Simulation summary

According to r2SCAN meta-GGA, W-site P at the commensurate WSi2(110)/TaN(0001) heterointerface, with tetragonal WSi2 and Ta-terminated TaN of WC type (substituting on the most open W site, one solute atom per 0.71 nm², matched at 4:9 surface cells, rotated by 0.2°, TaN strained by 3.1% and 2.3%) (remark: not checked against measurements; an idealized interface, with no sites tried inside the TaN) has a segregation energy from a substitutional site in bulk WSi2 (negative if bound) of -3.76 eV.

At the r2SCAN meta-GGA level, Ru substituting for W at the (103)[010] symmetric tilt grain boundary in C11b WSi2 (substituting for W on the boundary plane, one solute atom per 1.00 nm²) (remark: not checked against measurements) shows a segregation energy from a substitutional site in bulk WSi2 (negative if bound) of -0.12 eV.

According to r2SCAN meta-GGA, aluminum on W sites in the tetragonal WSi2(110) / N-terminated TiN(111) coincidence interface (substituting on the most open W site, one solute atom per 0.71 nm², matched at 4:9 surface cells, rotated by 0.2°, TiN strained by 1.2% and 0.4%) (remark: not checked against measurements; an idealized interface, with no sites tried inside the TiN) has a segregation energy from a substitutional site in bulk WSi2 (negative if bound) of -0.19 eV.